Computed values

* LiRuRhSn in F-43m: r2SCAN+rVV10 enthalpy of formation -0.24 eV atom⁻¹
* LaZn3P3 in P6_3/mmc: r2SCAN+rVV10 enthalpy of formation -0.74 eV atom⁻¹
* Nd3Cu2Sc(SO4)4(TeO3)4 in P1: r2SCAN+U enthalpy of formation -2.04 eV atom⁻¹
* NaTa(BO3)2 in R-3: r²SCAN enthalpy of formation -2.74 eV atom⁻¹